AlMo₂Nb (P4₂/mmc)
functional: r²SCAN+rVV10
transport spin polarization (negative if minority spins dominate): 0.0 %

Cu3Au-type Pd₃Sn
functional: DFT-r2SCAN
transport spin polarization (negative if minority spins dominate): 0.0 %
smallest unscreened plasma frequency for any polarisation direction: 2.21 eV
largest principal plasma frequency: 2.21 eV
bulk resistivity times mean free path, ρ0λ: 45.9 10⁻¹⁶ Ω m²
(ρλ)_min (best transport axis): 45.9 10⁻¹⁶ Ω m²
worst-axis ρλ product: 45.9 10⁻¹⁶ Ω m²

C₄ScTa₃ (Pm3̄m)
functional: DFT-PBEsol
transport spin polarization (negative if minority spins dominate): 0.0 %

B₄CaIr₃ (P6₃/m)
functional: DFT-PBEsol
transport spin polarization (negative if minority spins dominate): 0.0 %
ratio of the highest to the intermediate plasma energy ħω_p: 2.9

Pb₄Se₃Ta₂Te (R3m)
functional: r²SCAN+rVV10
transport spin polarization (negative if minority spins dominate): 6 %
root mean square Fermi velocity: 6.00 10⁵ m/s
smallest unscreened plasma frequency for any polarisation direction: 1.18 eV
bulk resistivity times mean free path, ρ0λ: 18.5 10⁻¹⁶ Ω m²
(ρλ)_min (best transport axis): 12.9 10⁻¹⁶ Ω m²
worst-axis ρλ product: 132.2 10⁻¹⁶ Ω m²

PPdSr (P6̄m2)
functional: DFT-PBEsol
transport spin polarization (negative if minority spins dominate): 0.0 %
ratio of the second-smallest to the smallest plasma frequency: 8.9

PtW (Pmma)
functional: DFT-r2SCAN
transport spin polarization (negative if minority spins dominate): 0.0 %

IrSb₂Sc₆ (P6̄2m)
functional: DFT-PBE
transport spin polarization (negative if minority spins dominate): 0.0 %
plasma energy ratio max(ħω_p)/min(ħω_p): 1.23

LaPdSnH2 (P63/mmc)
functional: r²SCAN+rVV10
transport spin polarization (negative if minority spins dominate): 0.0 %
root mean square Fermi velocity: 6.41 10⁵ m/s
smallest unscreened plasma frequency for any polarisation direction: 3.60 eV
bulk resistivity times mean free path, ρ0λ: 18.0 10⁻¹⁶ Ω m²
(ρλ)_min (best transport axis): 12.4 10⁻¹⁶ Ω m²
worst-axis ρλ product: 23.3 10⁻¹⁶ Ω m²

BrCs₂Nb₃Sn₅ (R3̄m)
functional: DFT-r2SCAN
transport spin polarization (negative if minority spins dominate): 0.0 %
smallest unscreened plasma frequency for any polarisation direction: 0.12 eV
largest principal plasma frequency: 3.99 eV
bulk resistivity times mean free path, ρ0λ: 29.9 10⁻¹⁶ Ω m²
(ρλ)_min (best transport axis): 19.9 10⁻¹⁶ Ω m²
root mean square Fermi velocity: 6.22 10⁵ m/s

Ba₂NiSi (Pmmn)
functional: DFT-r2SCAN
transport spin polarization (negative if minority spins dominate): 0.0 %
smallest unscreened plasma frequency for any polarisation direction: 1.66 eV
largest principal plasma frequency: 4.65 eV
bulk resistivity times mean free path, ρ0λ: 19.6 10⁻¹⁶ Ω m²
(ρλ)_min (best transport axis): 8.9 10⁻¹⁶ Ω m²
worst-axis ρλ product: 56.0 10⁻¹⁶ Ω m²

Bi₂CuLa (I4/mmm)
functional: r²SCAN+rVV10
transport spin polarization (negative if minority spins dominate): 0.0 %
root mean square Fermi velocity: 9.15 10⁵ m/s
smallest unscreened plasma frequency for any polarisation direction: 2.18 eV
bulk resistivity times mean free path, ρ0λ: 23.4 10⁻¹⁶ Ω m²
(ρλ)_min (best transport axis): 18.0 10⁻¹⁶ Ω m²
worst-axis ρλ product: 59.8 10⁻¹⁶ Ω m²

Sr2PtGaGe2 (P3m1)
functional: r²SCAN+rVV10
transport spin polarization (negative if minority spins dominate): 0.0 %
root mean square Fermi velocity: 7.02 10⁵ m/s
smallest unscreened plasma frequency for any polarisation direction: 0.92 eV
bulk resistivity times mean free path, ρ0λ: 33.1 10⁻¹⁶ Ω m²
(ρλ)_min (best transport axis): 23.5 10⁻¹⁶ Ω m²
worst-axis ρλ product: 178.1 10⁻¹⁶ Ω m²

CaPdSn (Pnma)
functional: DFT-r2SCAN
transport spin polarization (negative if minority spins dominate): 0.0 %
smallest unscreened plasma frequency for any polarisation direction: 3.24 eV
largest principal plasma frequency: 4.15 eV
bulk resistivity times mean free path, ρ0λ: 21.0 10⁻¹⁶ Ω m²
(ρλ)_min (best transport axis): 17.6 10⁻¹⁶ Ω m²
worst-axis ρλ product: 30.9 10⁻¹⁶ Ω m²

Be₂Ni₂Ru (I4/mmm)
functional: DFT-r2SCAN
transport spin polarization (negative if minority spins dominate): 2 %
smallest unscreened plasma frequency for any polarisation direction: 4.47 eV
largest principal plasma frequency: 6.99 eV
bulk resistivity times mean free path, ρ0λ: 6.2 10⁻¹⁶ Ω m²
(ρλ)_min (best transport axis): 4.8 10⁻¹⁶ Ω m²
worst-axis ρλ product: 14.3 10⁻¹⁶ Ω m²

Th2Al2C3 (C2/m)
functional: DFT-r2SCAN
transport spin polarization (negative if minority spins dominate): 0.0 %
smallest unscreened plasma frequency for any polarisation direction: 1.29 eV
largest principal plasma frequency: 1.98 eV
bulk resistivity times mean free path, ρ0λ: 65.9 10⁻¹⁶ Ω m²
(ρλ)_min (best transport axis): 43.0 10⁻¹⁶ Ω m²
worst-axis ρλ product: 109.8 10⁻¹⁶ Ω m²

OP₂Zr₆ (C2/m)
functional: r²SCAN+rVV10
transport spin polarization (negative if minority spins dominate): 0.0 %
root mean square Fermi velocity: 3.27 10⁵ m/s
smallest unscreened plasma frequency for any polarisation direction: 1.96 eV
bulk resistivity times mean free path, ρ0λ: 21.5 10⁻¹⁶ Ω m²
(ρλ)_min (best transport axis): 17.3 10⁻¹⁶ Ω m²
worst-axis ρλ product: 42.6 10⁻¹⁶ Ω m²

N₅Nb₄ (I4/m)
functional: DFT-r2SCAN
transport spin polarization (negative if minority spins dominate): 0.0 %
smallest unscreened plasma frequency for any polarisation direction: 2.90 eV
largest principal plasma frequency: 7.76 eV
bulk resistivity times mean free path, ρ0λ: 15.1 10⁻¹⁶ Ω m²
(ρλ)_min (best transport axis): 7.1 10⁻¹⁶ Ω m²
worst-axis ρλ product: 35.0 10⁻¹⁶ Ω m²

RuSnTh (Pnma)
functional: DFT-r2SCAN
transport spin polarization (negative if minority spins dominate): 0.0 %
smallest unscreened plasma frequency for any polarisation direction: 1.48 eV
largest principal plasma frequency: 2.21 eV
bulk resistivity times mean free path, ρ0λ: 45.7 10⁻¹⁶ Ω m²
(ρλ)_min (best transport axis): 30.1 10⁻¹⁶ Ω m²
worst-axis ρλ product: 61.8 10⁻¹⁶ Ω m²

Ba₂Cd₂P (R3̄m)
functional: DFT-r2SCAN
transport spin polarization (negative if minority spins dominate): 0.0 %

Nb4VTe4 (I4/m)
functional: DFT-r2SCAN
transport spin polarization (negative if minority spins dominate): 0.0 %
smallest unscreened plasma frequency for any polarisation direction: 1.08 eV
largest principal plasma frequency: 1.76 eV
bulk resistivity times mean free path, ρ0λ: 63.4 10⁻¹⁶ Ω m²
(ρλ)_min (best transport axis): 37.6 10⁻¹⁶ Ω m²
worst-axis ρλ product: 96.8 10⁻¹⁶ Ω m²

InMo₆S₈ Chevrel phase
functional: DFT-r2SCAN
transport spin polarization (negative if minority spins dominate): 0.0 %
smallest unscreened plasma frequency for any polarisation direction: 1.44 eV
largest principal plasma frequency: 1.95 eV
bulk resistivity times mean free path, ρ0λ: 40.9 10⁻¹⁶ Ω m²
(ρλ)_min (best transport axis): 28.6 10⁻¹⁶ Ω m²
worst-axis ρλ product: 52.2 10⁻¹⁶ Ω m²

Al₆H₅Li₅ (I4/mmm)
functional: r²SCAN+rVV10
transport spin polarization (negative if minority spins dominate): 0.0 %
root mean square Fermi velocity: 12.02 10⁵ m/s
smallest unscreened plasma frequency for any polarisation direction: 0.25 eV
bulk resistivity times mean free path, ρ0λ: 12.6 10⁻¹⁶ Ω m²
(ρλ)_min (best transport axis): 8.4 10⁻¹⁶ Ω m²
largest principal plasma frequency: 8.71 eV

Zr2P3S (P4/nmm)
functional: r²SCAN+rVV10
transport spin polarization (negative if minority spins dominate): 0.0 %
root mean square Fermi velocity: 5.96 10⁵ m/s
smallest unscreened plasma frequency for any polarisation direction: 0.76 eV
bulk resistivity times mean free path, ρ0λ: 22.7 10⁻¹⁶ Ω m²
(ρλ)_min (best transport axis): 15.6 10⁻¹⁶ Ω m²
worst-axis ρλ product: 285.3 10⁻¹⁶ Ω m²